Relaxed structures from a DFT study of an adlayer of vtms on Al/Cu-terminated θ-CuAl2(101)

They can include metastable forms and reference structures, such as a clean host or a free molecule. Learned potentials proposed many of the starting structures, and made any amorphous part.

A slab (Al64C25Cu32H60Si5), relaxed in rev-vdW-DF2 with the first 40 atoms held:
186
Lattice="14.366 0 0 -5.9777 13.0633 0 0 0 25" pbc="T T F"
Al 4.841 0.175 6
Al 9.481 1.808 6
Al -0.245 3.441 6
Al 4.395 5.074 6
Al 9.035 6.707 6
Al -0.691 8.339 6
Al 3.949 9.972 6
Al 8.589 11.605 6
Cu 0.677 1.055 6.348
Cu 5.317 2.688 6.348
Cu 9.958 4.321 6.348
Cu 0.232 5.954 6.348
Cu 4.872 7.587 6.348
Cu 9.512 9.22 6.348
Cu -0.214 10.852 6.348
Cu 4.426 12.485 6.348
Al 12.49 0.901 6.696
Al 2.764 2.534 6.696
Al 7.404 4.167 6.696
Al -2.322 5.8 6.696
Al 2.318 7.433 6.696
Al 6.958 9.066 6.696
Al -2.768 10.699 6.696
Al 1.872 12.332 6.696
Al 7.045 1.556 7.896
Al 11.685 3.189 7.896
Al 1.959 4.822 7.896
Al 6.599 6.455 7.896
Al -3.127 8.088 7.896
Al 1.513 9.721 7.896
Al 6.153 11.353 7.896
Al -3.573 12.986 7.896
Cu 4.492 1.402 8.244
Cu 9.132 3.035 8.244
Cu -0.594 4.668 8.244
Cu 4.046 6.301 8.244
Cu 8.686 7.934 8.244
Cu -1.04 9.567 8.244
Cu 3.6 11.2 8.244
Cu 8.24 12.833 8.244
Al 10.015 0.658 8.614
Al 0.283 2.28 8.59
Al 4.853 3.929 8.585
Al 9.541 5.561 8.575
Al -0.135 7.191 8.602
Al 4.532 8.824 8.64
Al 9.128 10.449 8.624
Al -0.594 12.077 8.589
Al 7.369 4.123 9.624
Al 12.469 0.867 9.718
Al 2.746 2.484 9.746
Al -2.342 5.75 9.656
Al 2.326 7.445 9.737
Al -2.764 10.618 9.735
Al 1.839 12.335 9.715
Al 6.988 9.015 9.778
Cu 3.584 0.092 10.093
Cu 8.204 1.767 10.107
Cu 12.813 3.387 10.1
Cu 3.062 4.976 10.197
Cu 7.792 6.592 10.231
Cu -1.896 8.239 10.222
Cu 2.727 9.971 10.174
Cu 7.332 11.535 10.192
Al 0.153 9.653 10.541
Al -4.97 12.902 10.46
Al 5.547 1.726 10.574
Al 10.165 3.355 10.566
Al 0.412 4.881 10.64
Al 5.003 6.452 10.61
Al 9.723 8.155 10.606
Al 4.806 11.333 10.608
Al 9.868 0.61 11.638
Al 0.047 2.153 11.589
Al -0.717 12.084 11.578
Cu 6.652 5.083 11.791
Cu -3.016 6.75 11.793
Al 4.336 8.83 11.829
Cu 7.294 0.469 11.946
Cu 11.874 2.05 11.931
Cu 2.084 3.458 11.932
Cu -3.249 11.756 11.923
Cu 1.894 8.589 12.02
Cu 6.519 10.071 12.015
Al 8.989 10.465 11.952
Al -0.379 7.208 12.069
Al 4.568 3.866 12.201
Al 2.206 6.194 12.203
Al 2.606 1.092 12.289
Al 7.42 2.892 12.296
Al 11.962 4.477 12.296
Al 9.203 5.48 12.27
Al 6.826 7.633 12.314
Al -2.765 9.398 12.347
Al 1.754 11.205 12.304
Al 6.651 12.864 12.347
H -5.699 12.744 13.639
C 3.174 9.093 13.727
H -0.88 9.771 13.719
H 2.408 3.644 13.834
C 7.902 10.715 13.756
C 3.388 4.208 13.882
C 3.047 5.707 13.941
H 4.163 9.577 13.896
C 7.721 12.228 13.933
C -0.971 7.62 13.973
C -1.644 9.001 13.986
C 2.066 10.127 14.001
H 3.962 6.314 14.061
C 8.844 6.287 14.122
C 7.469 6.985 14.143
H 9.635 7.066 14.14
H 6.998 10.172 14.11
H -1.648 6.836 14.345
H 1.119 9.612 14.255
H 9.293 0.21 14.434
H 3.148 8.228 14.402
H 8.705 10.271 14.38
H 4.624 12.062 14.435
H 6.669 6.292 14.458
H -0.075 7.596 14.627
H 9.159 2.874 14.699
H 5.566 1.854 14.833
H 2.374 5.964 14.783
H 7.44 7.836 14.85
H -3.276 11.763 14.947
H 3.959 1.129 15.035
H -1.514 11.895 14.988
C 3.793 12.476 15.029
H 11.671 1.5 15.121
H 11.561 4.437 15.147
H 7.523 3.331 15.245
H 0.589 12.806 15.275
H 13.28 2.198 15.368
C 4.667 1.852 15.472
C 8.595 3.416 15.479
H 9.679 8.983 15.494
Si 2.485 11.216 15.504
C -2.381 11.482 15.524
Si 3.905 3.559 15.588
Si 9.213 5.196 15.637
C 12.574 1.438 15.745
Si -2.241 9.616 15.663
Si 7.429 12.809 15.714
H 6.01 4.879 15.78
C 11.071 5.026 15.939
H 4.217 12.946 15.928
H 11.592 5.992 16.01
H 1.395 0.583 16.058
H 5.707 10.985 16.128
C 1.032 12.235 16.105
H 1.558 2.883 16.168
C -3.884 8.907 16.242
H 8.767 2.885 16.431
C 5.108 4.752 16.393
H 4.958 1.469 16.463
H 4.659 5.746 16.545
H 10.588 7.846 16.505
H -2.439 11.98 16.504
C 2.339 3.498 16.64
H 3.962 9.488 16.599
H 0.24 11.645 16.583
C -5.297 13.027 16.62
H 0.05 9.354 16.683
C 6.525 11.462 16.681
H 12.305 1.726 16.775
H 1.924 4.508 16.788
H -4.818 12.058 16.818
H 1.398 12.97 16.842
H 11.233 4.489 16.889
C 3.086 10.086 16.891
H 7.247 10.673 16.949
C -0.98 9.11 16.977
H 7.379 6.158 17.081
H -4.219 9.437 17.149
C 8.448 5.934 17.201
H -1.025 8.023 17.151
H 2.291 9.386 17.192
H 5.428 4.37 17.376
H 8.95 6.865 17.499
H 0.504 0.454 17.592
H 2.54 3.072 17.635
H 6.108 11.858 17.621
H 3.367 10.675 17.779
H -1.186 9.611 17.937
H 8.547 5.218 18.033

A slab (Al64C25Cu32H60Si5), relaxed in rev-vdW-DF2 with the first 40 atoms held:
186
Lattice="14.366 0 0 -5.9777 13.0633 0 0 0 25" pbc="T T F"
Al 4.841 0.175 6
Al 9.481 1.808 6
Al -0.245 3.441 6
Al 4.395 5.074 6
Al 9.035 6.707 6
Al -0.691 8.339 6
Al 3.949 9.972 6
Al 8.589 11.605 6
Cu 0.677 1.055 6.348
Cu 5.317 2.688 6.348
Cu 9.958 4.321 6.348
Cu 0.232 5.954 6.348
Cu 4.872 7.587 6.348
Cu 9.512 9.22 6.348
Cu -0.214 10.852 6.348
Cu 4.426 12.485 6.348
Al 12.49 0.901 6.696
Al 2.764 2.534 6.696
Al 7.404 4.167 6.696
Al -2.322 5.8 6.696
Al 2.318 7.433 6.696
Al 6.958 9.066 6.696
Al -2.768 10.699 6.696
Al 1.872 12.332 6.696
Al 7.045 1.556 7.896
Al 11.685 3.189 7.896
Al 1.959 4.822 7.896
Al 6.599 6.455 7.896
Al -3.127 8.088 7.896
Al 1.513 9.721 7.896
Al 6.153 11.353 7.896
Al -3.573 12.986 7.896
Cu 4.492 1.402 8.244
Cu 9.132 3.035 8.244
Cu -0.594 4.668 8.244
Cu 4.046 6.301 8.244
Cu 8.686 7.934 8.244
Cu -1.04 9.567 8.244
Cu 3.6 11.2 8.244
Cu 8.24 12.833 8.244
Al 9.999 0.654 8.601
Al 0.284 2.278 8.602
Al 4.871 3.936 8.595
Al 9.532 5.561 8.573
Al -0.149 7.197 8.602
Al 4.522 8.825 8.608
Al 9.13 10.447 8.637
Al -0.578 12.066 8.602
Al 7.387 4.107 9.631
Al -2.348 5.769 9.648
Al 12.443 0.892 9.687
Al 2.741 2.503 9.704
Al 2.326 7.433 9.706
Al -2.769 10.64 9.75
Al 1.847 12.308 9.739
Al 6.954 9.013 9.777
Cu 3.607 0.092 10.064
Cu 8.21 1.742 10.111
Cu -1.553 3.392 10.087
Cu 3.074 4.984 10.218
Cu 7.778 6.583 10.229
Cu -1.914 8.261 10.248
Cu 2.77 9.938 10.201
Cu 7.356 11.565 10.179
Al 0.065 9.822 10.495
Al -4.929 12.968 10.503
Al 5.578 1.708 10.58
Al 10.175 3.35 10.565
Al 4.973 6.535 10.637
Al 9.693 8.157 10.631
Al 4.851 11.294 10.573
Al 0.385 4.904 10.661
Al 0.027 2.147 11.635
Al 9.88 0.6 11.66
Al -0.683 12.14 11.688
Cu 6.583 5.047 11.752
Cu -3.045 6.766 11.797
Cu 1.635 8.561 11.834
Cu 11.867 2.091 11.932
Cu 2.048 3.467 11.902
Al 9.064 10.516 11.878
Cu 7.351 0.433 11.981
Al 4.366 8.902 11.985
Cu 6.688 10.078 12.036
Cu -3.199 11.824 11.953
Al 2.945 1.2 12.243
Al 9.185 5.432 12.219
Al 2.21 6.241 12.213
Al -0.487 7.194 12.185
Al 7.425 2.874 12.311
Al 4.526 3.835 12.302
Al 12.043 4.523 12.273
Al 6.865 7.627 12.314
Al 1.973 11.172 12.332
Al 6.609 12.894 12.275
Al -2.733 9.445 12.389
C 7.741 10.709 13.784
H 2.404 3.72 13.889
C 3.773 9.357 13.885
H -0.926 9.877 13.92
C 3.374 4.291 13.97
C 3.031 5.791 13.978
H 1.593 9.255 14.022
C 2.392 10.037 13.971
H 8.804 10.96 14.008
C 6.858 11.941 14.023
C 8.809 6.162 14.087
H 3.939 6.406 14.096
C 7.43 6.849 14.113
H 9.589 6.947 14.103
C -1.006 7.715 14.096
C -1.694 9.091 14.101
H 4.564 10.032 14.258
H 5.827 11.615 14.255
H 1.336 0.093 14.44
H 6.626 6.131 14.354
H 0.561 1.688 14.547
H -1.668 6.932 14.498
H 3.818 8.453 14.518
H 7.52 9.859 14.45
H 9.156 2.745 14.661
H -0.094 7.712 14.726
H 2.34 6.076 14.796
H 11.99 1.941 14.891
H 7.372 7.648 14.878
H -2.712 11.926 14.874
H 5.425 1.85 14.999
H 0.671 12.811 15.029
H 3.678 12.878 14.962
C 0.706 0.732 15.078
H 11.589 4.43 15.058
H 9.465 8.975 15.146
H 7.526 3.195 15.235
H 3.791 1.218 15.285
H -0.263 11.34 15.341
C 8.603 3.288 15.447
Si 7.423 13.029 15.475
Si 9.207 5.073 15.599
Si 2.204 10.961 15.615
C 4.542 1.932 15.655
Si 3.881 3.69 15.698
Si -2.53 9.565 15.738
C 0.6 11.925 15.68
C 12.238 1.402 15.822
C 3.583 12.215 15.838
H 6.108 4.812 15.871
C 11.069 4.938 15.887
C -2.826 11.427 15.85
H 1.273 0.943 15.998
H 11.55 5.916 16.037
H 10.245 7.658 16.045
C 10.162 8.747 15.966
H 4.557 11.744 16.028
H -3.849 11.622 16.205
H 11.298 1.102 16.302
H 8.794 2.762 16.399
H 1.491 3.252 16.358
C 5.171 4.83 16.442
H 12.749 2.119 16.486
H 4.82 5.873 16.485
H -2.135 11.913 16.553
H 4.844 1.6 16.663
H 0.388 12.278 16.703
H 3.349 12.854 16.706
C 2.347 3.785 16.797
H 11.244 4.339 16.796
H 8.246 11.085 16.836
H 1.641 8.844 16.852
H 9.708 9.111 16.903
H 2.044 4.832 16.956
H 7.54 6.351 17.024
H 3.357 9.268 17.031
C 2.337 9.684 16.998
C 7.571 11.937 17.008
C 8.476 5.801 17.191
H -1.265 7.93 17.168
C -1.469 9.011 17.197
H -0.504 9.537 17.229
H 6.591 11.529 17.303
H 5.407 4.514 17.471
H 9.187 6.492 17.668
H 2.546 3.346 17.788
H 8.264 4.994 17.91
H 7.965 12.512 17.86
H 2.126 10.129 17.983
H -1.997 9.227 18.14

A slab (Al64C30Cu32H72Si6), relaxed in rev-vdW-DF2 with the first 40 atoms held:
204
Lattice="14.366 0 0 -5.9777 13.0633 0 0 0 25" pbc="T T F"
Al 4.841 0.175 6
Al 9.481 1.808 6
Al -0.245 3.441 6
Al 4.395 5.074 6
Al 9.035 6.707 6
Al -0.691 8.339 6
Al 3.949 9.972 6
Al 8.589 11.605 6
Cu 0.677 1.055 6.348
Cu 5.317 2.688 6.348
Cu 9.958 4.321 6.348
Cu 0.232 5.954 6.348
Cu 4.872 7.587 6.348
Cu 9.512 9.22 6.348
Cu -0.214 10.852 6.348
Cu 4.426 12.485 6.348
Al 12.49 0.901 6.696
Al 2.764 2.534 6.696
Al 7.404 4.167 6.696
Al -2.322 5.8 6.696
Al 2.318 7.433 6.696
Al 6.958 9.066 6.696
Al -2.768 10.699 6.696
Al 1.872 12.332 6.696
Al 7.045 1.556 7.896
Al 11.685 3.189 7.896
Al 1.959 4.822 7.896
Al 6.599 6.455 7.896
Al -3.127 8.088 7.896
Al 1.513 9.721 7.896
Al 6.153 11.353 7.896
Al -3.573 12.986 7.896
Cu 4.492 1.402 8.244
Cu 9.132 3.035 8.244
Cu -0.594 4.668 8.244
Cu 4.046 6.301 8.244
Cu 8.686 7.934 8.244
Cu -1.04 9.567 8.244
Cu 3.6 11.2 8.244
Cu 8.24 12.833 8.244
Al 10.048 0.664 8.617
Al 0.272 2.287 8.564
Al 5.002 3.896 8.608
Al 9.609 5.564 8.588
Al -0.16 7.186 8.553
Al 4.479 8.813 8.555
Al 9.061 10.441 8.618
Al -0.597 12.067 8.601
Al 12.523 0.866 9.699
Al 2.72 2.473 9.678
Al 7.44 4.172 9.747
Al 2.268 7.368 9.739
Al -2.852 10.655 9.717
Al 1.882 12.297 9.692
Al -2.324 5.783 9.758
Al 6.881 9.028 9.777
Cu 3.578 0.107 10.094
Cu 3.221 4.97 10.079
Cu 2.717 9.836 10.118
Cu 8.243 1.731 10.158
Cu -1.472 3.343 10.201
Cu 7.842 6.691 10.181
Cu -1.926 8.293 10.168
Cu 7.302 11.569 10.228
Al 5.657 1.519 10.507
Al 0.63 4.619 10.486
Al 5.344 6.419 10.512
Al 9.952 8.069 10.499
Al 0.212 9.605 10.5
Al 0.878 0.083 10.643
Al 10.204 3.222 10.589
Al 4.723 11.362 10.578
Al -0.191 7.007 11.444
Al 4.465 8.687 11.499
Al 4.914 3.901 11.608
Al 9.134 10.435 11.569
Al -0.719 11.968 11.564
Al 9.47 5.547 11.748
Cu 11.854 1.904 11.85
Cu 7.281 0.225 11.899
Al 9.729 0.629 11.928
Cu 2.426 3.583 11.941
Cu -3.262 11.834 11.94
Cu 7.034 5.254 12.021
Cu 6.509 10.104 12.048
Cu -2.762 6.922 12.055
Cu 1.914 8.394 12.106
Al 2.744 1.228 12.227
Al 0.175 2.403 12.183
Al 2.271 6.015 12.175
Al 2.112 10.994 12.165
Al 7.338 2.856 12.266
Al 12.106 4.529 12.262
Al -2.163 9.665 12.304
Al 7.827 8.104 12.426
Al 6.314 12.669 12.418
C 8.502 0.761 13.712
C 8.281 5.646 13.695
H 9.379 5.634 13.893
H 7.699 0.036 13.963
C 8.039 2.188 14.031
C -2.764 7.56 13.991
H -0.8 8.413 13.967
C 1.814 9.194 14.003
C 2.572 10.512 14.021
H 4.687 1.903 14.142
C -0.523 2.823 14.06
C -1.47 4.041 14.056
H 3.903 6.492 14.102
H 6.593 6.918 14.137
C 7.704 7.008 14.136
C -1.841 8.769 14.071
H 0.739 9.414 14.084
H 3.664 10.38 14.087
C 6.552 10.45 14.067
H 10.554 7.803 14.231
H 5.434 0.303 14.316
H 9.333 0.389 14.342
H 13.252 1.918 14.301
H 8.897 2.841 14.284
H 7.928 4.797 14.296
H -0.936 4.97 14.319
C 6.777 11.946 14.266
H 7.87 12.148 14.253
H 5.565 10.111 14.41
H 7.316 9.82 14.536
H 0.492 6.264 14.639
H -2.439 6.719 14.627
H 11.066 1.609 14.748
H 3.075 3.378 14.699
C 5.233 1.247 14.843
H 12.08 3.94 14.797
H 2.149 4.877 14.791
H -4.145 10.889 14.784
H 2.24 11.212 14.804
H 2.263 0.986 14.895
H 4.659 7.875 14.914
H -0.081 11.416 14.94
H -2.821 12.045 14.878
C 3.875 7.104 15.02
H 5.813 4.444 15.187
C 2.306 3.91 15.278
Si 6.779 2.135 15.443
Si 2.228 7.958 15.358
C -3.28 11.187 15.393
H 0.747 0.305 15.489
Si 0.755 2.845 15.465
C 1.466 1.117 15.645
C 0.759 6.799 15.562
Si -1.945 9.879 15.608
H 4.56 1.026 15.687
C 11.286 1.307 15.786
H 9.654 9.291 15.802
H 4.157 6.451 15.858
H -0.117 7.394 15.86
C -0.382 10.901 15.866
Si 6.07 12.639 15.915
C 6.199 3.828 16.016
Si 8.11 7.326 15.998
H 3.849 11.429 15.96
H 10.335 6.134 16.076
H 11.943 2.077 16.213
H 0.475 10.318 16.223
H 10.34 1.334 16.349
H 2.719 4.106 16.284
H 0.94 6.057 16.352
C 8.818 9.002 16.443
H 8.057 9.792 16.391
H -3.653 11.541 16.367
H 6.993 4.386 16.526
H 9.031 4.996 16.457
H 1.931 0.97 16.634
C 9.366 6.035 16.588
C 4.741 11.5 16.592
H -0.598 11.681 16.616
H 7.849 0.212 16.668
H 5.373 3.696 16.735
H 5.126 10.481 16.757
C 7.487 1.218 16.931
H -0.589 4.374 16.944
H 5.91 8.069 16.926
H 6.015 6.297 17.041
H -2.9 8.028 17.049
C -0.086 3.403 17.069
C 6.592 7.226 17.116
C 2.43 8.732 17.078
H 3.035 9.647 17.084
C -2.183 8.85 17.177
H 13.97 0.471 17.326
H 7.996 11.761 17.295
C 7.348 12.649 17.315
H 8.325 1.774 17.381
H -0.837 2.687 17.431
H -1.226 8.41 17.498
H 1.458 8.964 17.536
H 9.188 8.967 17.48
H 4.425 11.898 17.571
H 6.713 1.1 17.706
H 9.546 6.193 17.664
H 2.931 7.999 17.733
H 0.669 3.517 17.864
H -2.544 9.489 17.999
H 6.946 7.323 18.156
H 6.792 12.631 18.267

A slab (Al64C30Cu32H72Si6), relaxed in rev-vdW-DF2 with the first 40 atoms held:
204
Lattice="14.366 0 0 -5.9777 13.0633 0 0 0 25" pbc="T T F"
Al 4.841 0.175 6
Al 9.481 1.808 6
Al -0.245 3.441 6
Al 4.395 5.074 6
Al 9.035 6.707 6
Al -0.691 8.339 6
Al 3.949 9.972 6
Al 8.589 11.605 6
Cu 0.677 1.055 6.348
Cu 5.317 2.688 6.348
Cu 9.958 4.321 6.348
Cu 0.232 5.954 6.348
Cu 4.872 7.587 6.348
Cu 9.512 9.22 6.348
Cu -0.214 10.852 6.348
Cu 4.426 12.485 6.348
Al 12.49 0.901 6.696
Al 2.764 2.534 6.696
Al 7.404 4.167 6.696
Al -2.322 5.8 6.696
Al 2.318 7.433 6.696
Al 6.958 9.066 6.696
Al -2.768 10.699 6.696
Al 1.872 12.332 6.696
Al 7.045 1.556 7.896
Al 11.685 3.189 7.896
Al 1.959 4.822 7.896
Al 6.599 6.455 7.896
Al -3.127 8.088 7.896
Al 1.513 9.721 7.896
Al 6.153 11.353 7.896
Al -3.573 12.986 7.896
Cu 4.492 1.402 8.244
Cu 9.132 3.035 8.244
Cu -0.594 4.668 8.244
Cu 4.046 6.301 8.244
Cu 8.686 7.934 8.244
Cu -1.04 9.567 8.244
Cu 3.6 11.2 8.244
Cu 8.24 12.833 8.244
Al 10.029 0.667 8.617
Al 0.259 2.294 8.569
Al 4.944 3.915 8.591
Al 9.602 5.568 8.622
Al -0.172 7.186 8.591
Al 4.472 8.819 8.617
Al 9.117 10.469 8.61
Al -0.593 12.085 8.571
Al 12.516 0.853 9.681
Al 2.703 2.499 9.672
Al 7.404 4.15 9.711
Al 6.963 9.045 9.691
Al -2.79 10.676 9.713
Al 1.891 12.285 9.694
Al -2.297 5.786 9.761
Al 2.274 7.37 9.756
Cu 3.54 0.138 10.091
Cu 3.149 5.014 10.116
Cu 8.216 1.737 10.162
Cu -1.499 3.343 10.186
Cu 7.786 6.698 10.182
Cu -2.018 8.305 10.171
Cu 2.671 9.834 10.181
Cu 7.338 11.527 10.225
Al 5.622 1.526 10.464
Al 10.167 3.225 10.54
Al 0.459 4.796 10.548
Al 5.238 6.465 10.504
Al 0.135 9.463 10.505
Al 0.837 0.087 10.607
Al 4.614 11.367 10.596
Al 9.732 8.231 10.721
Al -0.829 11.939 11.486
Al 4.826 3.869 11.576
Al 9.428 5.544 11.686
Cu 11.78 1.909 11.798
Al 4.256 8.695 11.783
Cu 7.209 0.235 11.858
Al 9.69 0.615 11.931
Cu 2.323 3.599 11.911
Al -0.402 7.135 11.885
Cu 6.307 10.053 11.879
Cu -3.358 11.898 11.902
Cu 6.957 5.189 11.958
Cu -2.856 6.88 11.979
Al 1.606 10.939 12.138
Al 2.658 1.258 12.232
Al 0.103 2.443 12.162
Al 11.962 4.463 12.247
Al 2.106 5.985 12.239
Cu 1.873 8.332 12.174
Al 8.858 10.637 12.171
Al 7.227 2.813 12.26
Al 6.35 12.681 12.269
Al 6.828 7.763 12.406
Al -2.856 9.602 12.373
C 8.287 5.532 13.583
H -0.8 9.532 13.56
C 8.487 0.694 13.7
H 9.306 5.964 13.731
C -1.534 7.512 13.716
C -1.712 9.02 13.939
H 3.806 9.363 13.913
H 1.754 12.98 13.939
H 14.02 0.144 14
C 7.927 2.091 14.006
C -0.615 2.829 14.042
C -1.453 4.123 14.009
C 7.245 6.568 14.047
C 2.739 9.04 13.955
C 1.867 10.283 14.008
C 7.995 11.047 14.013
C 7.285 12.406 14.04
H 4.662 1.383 14.103
H -0.808 5.011 14.131
H -2.393 6.935 14.118
H 9.253 8.801 14.096
H 13.066 1.987 14.237
H 8.291 4.618 14.19
H 4.309 11.545 14.247
H 8.756 2.771 14.286
H 6.307 6.044 14.283
H -0.691 7.074 14.274
H 7.317 10.234 14.327
H 9.318 0.405 14.366
H 3.979 6.053 14.425
H 0.857 10.028 14.354
H -0.446 12.96 14.526
H 2.941 3.245 14.735
H 2.042 4.762 14.743
H 8.846 11.029 14.714
H 2.249 11.072 14.677
H 10.947 1.676 14.847
H 12.173 4.166 14.832
H 10.316 7.594 14.845
C 5.239 0.888 14.906
H -3.26 11.606 14.892
H 1.823 0.695 15.027
H 5.346 4.038 14.971
C 9.469 8.266 15.032
H 0.83 6.326 15.138
H 5.033 7.29 15.146
H 5.131 10.339 15.236
C 4.763 11.374 15.235
C 2.18 3.819 15.286
C 4.11 6.716 15.296
Si 6.678 1.988 15.42
Si 0.603 2.812 15.508
Si 2.723 7.951 15.5
Si 6.148 12.593 15.54
Si 7.986 7.304 15.635
Si -1.91 9.671 15.741
H 4.55 0.731 15.752
C 11.321 1.226 15.782
C 5.925 3.657 15.827
H 9.782 8.997 15.782
C 1.27 1.096 15.894
C 1.12 7.057 15.903
C -3.13 11.112 15.87
H -0.037 11.378 15.949
H 3.974 11.449 15.999
H 6.679 4.41 16.089
H 0.28 7.743 16.067
H 0.523 0.349 16.181
H 12.006 1.948 16.241
H 4.245 6.08 16.183
H 6.404 9.207 16.16
H -4.129 10.846 16.242
H 2.59 4.059 16.281
H 9.243 5.197 16.298
H 10.463 1.104 16.464
H -2.52 7.303 16.486
C -0.357 10.472 16.48
H 0.505 9.804 16.574
H -2.723 11.865 16.561
H 1.994 1.182 16.724
H 5.228 3.566 16.677
C 6.882 8.384 16.705
H 7.94 0.274 16.75
C 8.664 5.981 16.809
H 1.275 6.497 16.84
H -0.624 4.531 16.881
C 7.499 1.262 16.956
C -2.307 8.269 16.967
C -0.227 3.519 17.059
C 3.117 8.954 17.061
H 4.173 9.248 17.112
H 7.721 11.341 17.065
H 6.098 7.793 17.2
H 2.511 9.867 17.153
C 6.956 12.122 17.187
H 8.299 1.921 17.328
H -1.051 2.9 17.442
H 7.881 5.497 17.41
H 9.349 6.483 17.513
H 7.506 8.834 17.495
H -0.648 10.779 17.5
H -1.453 8.116 17.644
H -3.176 8.527 17.592
H 7.425 12.983 17.685
H 6.763 1.135 17.765
H 0.525 3.595 17.861
H 2.902 8.327 17.943
H 6.184 11.726 17.867
